DFT results

Compound	Symmetry	Method	Result
Cs4AuI2Br	P2/m	r2SCAN+rVV10	electrons per atom (filled shells, Br 4p) 5.8; band centre from the valence band top (filled shells, Br 4p) -1.34 eV
C16H16BFeP	P-1	r2SCAN+rVV10	electrons per atom (filled shells, P 3p) 2.6; band centre from the valence band top (filled shells, P 3p) -6.00 eV; electrons per atom (filled shells, H 1s) 0.7; band centre from the valence band top (filled shells, H 1s) -6.06 eV
ScHfCuGa	F-43m	r²SCAN	electrons per atom (filled shells, Sc 3d) 1.9; band centre from the Fermi level (filled shells, Sc 3d) -1.91 eV; electrons per atom (filled shells, Hf 5d) 3.2; band centre from the Fermi level (filled shells, Hf 5d) -2.18 eV; electrons per atom (filled shells, Cu 3d) 9.7; band centre from the Fermi level (filled shells, Cu 3d) -3.33 eV
BaCaMgAu2	I-4m2	r²SCAN	electrons per atom (filled shells, Ba 5p) 6.0; band centre from the Fermi level (filled shells, Ba 5p) -14.18 eV; electrons per atom (filled shells, Au 5d) 9.8; band centre from the Fermi level (filled shells, Au 5d) -4.80 eV
FrScO2	Pna21	r²SCAN	electrons per atom (filled shells, Sc 3d) 1.3; band centre from the valence band top (filled shells, Sc 3d) -1.41 eV; electrons per atom (filled shells, O 2p) 5.1; band centre from the valence band top (filled shells, O 2p) -1.07 eV
ZrRh4Zn2Ga	P4/mmm	r²SCAN	electrons per atom (filled shells, Ga 4s) 1.2; band centre from the Fermi level (filled shells, Ga 4s) -7.40 eV; electrons per atom (filled shells, Ga 4p) 2.4; band centre from the Fermi level (filled shells, Ga 4p) -3.85 eV
Mg3(AsO4)2	I-4	r²SCAN	electrons per atom (filled shells, As 4s) 0.5; band centre from the valence band top (filled shells, As 4s) -8.30 eV; electrons per atom (filled shells, As 4p) 1.2; band centre from the valence band top (filled shells, As 4p) -4.67 eV; electrons per atom (filled shells, O 2p) 5.2; band centre from the valence band top (filled shells, O 2p) -2.32 eV
AgCuTiS3	P21/m	r²SCAN	electrons per atom (filled shells, S 3p) 4.8; band centre from the valence band top (filled shells, S 3p) -3.72 eV
Zr2Nb	P4/nmm	r²SCAN	electrons per atom (filled shells, Zr 4d) 3.1; band centre from the Fermi level (filled shells, Zr 4d) -1.36 eV; electrons per atom (filled shells, Nb 4d) 4.3; band centre from the Fermi level (filled shells, Nb 4d) -1.66 eV
BaSrZnS3	Pnma	r2SCAN+rVV10	electrons per atom (filled shells, Ba 5p) 6.0; band centre from the valence band top (filled shells, Ba 5p) -11.59 eV; electrons per atom (filled shells, Zn 3d) 10; band centre from the valence band top (filled shells, Zn 3d) -6.03 eV; electrons per atom (filled shells, S 3p) 5.4; band centre from the valence band top (filled shells, S 3p) -1.48 eV
C12H14N2O8S2	P21/c	r2SCAN+rVV10	electrons per atom (filled shells, C 2p) 2.9; band centre from the valence band top (filled shells, C 2p) -4.79 eV; electrons per atom (filled shells, H 1s) 0.7; band centre from the valence band top (filled shells, H 1s) -5.53 eV; electrons per atom (filled shells, O 2p) 4.7; band centre from the valence band top (filled shells, O 2p) -2.77 eV
Pd5Pt4Al4	I4/m	r²SCAN	electrons per atom (filled shells, Pd 4d) 9.3; band centre from the Fermi level (filled shells, Pd 4d) -3.36 eV; electrons per atom (filled shells, Pt 5d) 9.1; band centre from the Fermi level (filled shells, Pt 5d) -3.41 eV; electrons per atom (filled shells, Al 3p) 2.1; band centre from the Fermi level (filled shells, Al 3p) -4.43 eV